Computed values

Formula & Space group & System & Functional & Remark & Result & measured \\
\hline
Al1 As1 Bi1 P1 & P3m1, #156 & - & DFT (PBEsol) & - & frequency of the lowest Γ-point optical mode (negative values denote imaginary frequencies) 32.87 1/cm & - \\
SnSi11 & Cm & - & GFN1-xTB (tight binding) & - & frequency of the lowest Γ-point optical mode (negative values denote imaginary frequencies) 56.07 1/cm & - \\
CuInCl4 & R-3m & - & MACE-MPA-0 (machine-learned potential) & - & frequency of the lowest Γ-point optical mode (negative values denote imaginary frequencies) -99.21 1/cm & - \\
cubic perovskite cesium cadmium fluoride & - & uniaxially strained by -2% along [110] & PET-MAD-S 1.6+D3(BJ) (machine-learned potential) & - & frequency of the lowest Γ-point optical mode (negative values denote imaginary frequencies) 79.99 1/cm & - \\
Al1 As3 Ga1 In1 & Cm, #8 & - & PET-OMAD-S+D3(BJ) (machine-learned potential) & - & frequency of the lowest Γ-point optical mode (negative values denote imaginary frequencies) 52.61 1/cm & - \\
TiGa3 & Pm-3m & on the lattice of ScGa3 & DFT (r2SCAN) & - & frequency of the lowest Γ-point optical mode (negative values denote imaginary frequencies) 121.0 1/cm & - \\
B2 CoAl & Pm-3m & +3% uniaxial strain along [111] & EAM (force field) & - & frequency of the lowest Γ-point optical mode (negative values denote imaginary frequencies) 317.2 1/cm & - \\
Re1 S1 Se1 & R3m, #160 & - & r²SCAN+rVV10 & doubtful: it relaxed to a cell whose proportions differ from the given one's by over 8% & frequency of the lowest Γ-point optical mode (negative values denote imaginary frequencies) 197.4 1/cm & - \\
t-HfO$_2$ & - & -2% biaxial strain in the (110) plane & DFT (PBE) & - & frequency of the lowest Γ-point optical mode (negative values denote imaginary frequencies) 86.12 1/cm; mean electronic dielectric constant ε$_∞$ 5.067 & unstrained HfO2 (phase not stated): electronic permittivity = 4 (refractive index squared) \\
Co1 Pt1 Si2 & P2$_1$, #4 & - & MACE-MPA-0 (machine-learned potential) & - & frequency of the lowest Γ-point optical mode (negative values denote imaginary frequencies) 80.11 1/cm & - \\
MoSi2-type Au$_2$Al & I4/mmm, #139 & - & EAM (force field) & - & frequency of the lowest Γ-point optical mode (negative values denote imaginary frequencies) 95.27 1/cm & - \\
WO3 & Pm-3m & +1% biaxial strain in the (001) plane, other dimensions held & PET-OMAD-S (machine-learned potential) & - & frequency of the lowest Γ-point optical mode (negative values denote imaginary frequencies) -244.5 1/cm & - \\